| formula | case | theory | mean separation of the defect's boron atom from 2 neighbouring nitrogen atoms [Å] |
|---|---|---|---|
| hexagonal GaN | Ga vacancy neighboring substitutional B on the Ga site, defect charge -1, C1 point symmetry | RPBE at r2SCAN's lattice | 1.609 |